{"compound": "isolated slab with 6 metal-atom layers built from bulk ferroelectric Pca21 Hf0.5Zr0.5O2 in the (001) orientation", "system": "[001] polar axis, layer-by-layer Hf/Zr ordering, HCl adsorption on both faces (1 per face per 26 Å²), faces assigned by as-cut polarity", "method": "one-shot HSE06 on r2SCAN+rVV10 orbitals and geometries", "remark": "not checked against measurements; the film left that phase as it relaxed, and what it became depends on the search; rough, as the bare film leaves this phase", "energy of adsorption on the initially bare film, per HCl (negative when energetically favoured) [eV]": -1.772}
{"compound": "isolated slab with 6 metal-atom layers built from bulk ferroelectric Pca21 ZrO2 in the (011) orientation", "system": "polar axis along c, 1×2 supercell, 1 O²⁻ transferred from the negative to the positive surface per 76 Å²", "method": "r2SCAN+rVV10", "remark": "not checked against measurements; the bare film is only metastable", "per-pair energy of adding charges to the surfaces of the bare film (negative means energetically favourable) [eV]": -2.186, "IP − IP_bare (each from the bulk valence band edge and averaged over both faces) [eV]": -0.25}
{"compound": "t-HfO2 (112) slab in vacuum (P42/nmc, 8 cation layers)", "system": "indexing cell 3.6 Å × 3.6 Å × 5.2 Å, NH3 uptake of 1 per 36 Å² per side", "method": "r2SCAN on r2SCAN+rVV10 geometries", "remark": "not checked against measurements; the bare film is only metastable; it may have no barrier to the lower form; only metastable", "energy of adsorption on the initially bare film, per NH3 (negative when energetically favoured) [eV]": -1.895}